Calculated properties

compound; symmetry; system; method; remark; computed band gap [eV]; lab value
BaLi4Bi2 intermetallic; R-3m, no. 166; -; r²SCAN+rVV10; -; 0.70; -
SrCaY4O8; Amm2; +1.2% biaxial strain in the (001) plane; optB88-vdW; -; 3.18; -
chalcopyrite MgSiP2; -; ε_[100] = -0.5%, uniaxial; HSE06; -; 2.03; unstrained MgSiP2 (chalcopyrite, I-42d): band gap = 2.03 eV
Mo3S5Se; R3, no. 146; same cell size and shape as Sn3S5Se; sX-LDA; -; 0.87; -
stannite CdCu2GeTe4; -; -1.2% (001) biaxial strain; B3LYP; -; 0.93; -
cesium silver gold chloride (Cs2AgAuCl6); I4/mmm, no. 139; ε_[001] = +0.8%, uniaxial; B3LYP; -; 1.51; -
C14H14N4Se4; P-1, no. 2; -; rVV10; -; 0.00; -
Zr4PtIn2Ga intermetallic; P4mm, no. 99; -; HSE06; -; 0.00; -
manganese carbide (Mn4C); Pm-3m, no. 221; same cell size and shape as Mn4N; PBEsol; doubtful; 0.00; -
RbNCO; R3m, no. 160; same cell size and shape as KNCO; GW (G0W0 from r²SCAN); -; 7.60; -
magnesium silver chloride (MgAgCl3); R-3, no. 148; -; AK13; -; 4.95; -
barium sodium aluminum fluoride (BaNaAlF6); P312, no. 149; at p = 1.5 GPa; HSE06; -; 9.03; -
yttrium scandium indium nitride (Y2ScInN4); Pmmm, no. 47; -; SCAN0; -; 2.75; -
cadmium zinc telluride (CdZn3Te4); I-42m, no. 121; -; r²SCAN0; -; 3.01; -
beta-MoGe2; I4/mmm, no. 139; ε_[110] = +1.6%, uniaxial; rSCAN; -; 0.00; unstrained MoGe2 (phase not stated): band gap = 0 eV (metallic, no gap)
titanium aluminum nitride (TiAl3N4); Pm-3m, no. 221; -; TASK; -; 0.00; -
InGaF6; R-3; -; evGW@r²SCAN; -; 9.92; -
Mg4AgAl3 intermetallic; P4/mmm, no. 123; -; r²SCAN+SOC; -; 0.00; -
C5H5NTe3; P-1, no. 2; +2.4% (001) biaxial strain; LDA; -; 0.27; -
NbPt2Ni intermetallic; I4/mmm, no. 139; same cell size and shape as HfPt2Ni; LDA; -; 0.00; -
Al4InBN6; Cm, no. 8; -; HSE06; -; 3.73; -
MnFe3; P2/m; -; WC; -; 0.00; -
In3Al3P4As2; P3m1; +3% biaxial strain in the (0001) plane; LDA; -; 0.69; -
lead yttrium niobium oxide (Pb2YNbO6); C2/m, no. 12; +0.8% (001) biaxial strain; HSE06; -; 3.11; -